Computed values

Zn2Ga3Ge5 (space group P-3m1); DFT-r2SCAN; net spin moment 0.00 Bohr magnetons per atom
vanadium oxide V4O5 (space group I4/m), (001) slab; DFT-r2SCAN; surface energy γ 1.23 J m-2
palladium indium fluoride PdInF5 (space group P21); DFT-r2SCAN; ρ 5.33 g/cc; ΔE vs. competing phases 34 meV atom⁻¹; energy of cohesion 3.73 eV per atom
hafnium titanium oxide Hf2TiO6 (space group P-1), non-spin-polarized; DFT-r2SCAN; ΔE_f -3.63 eV per atom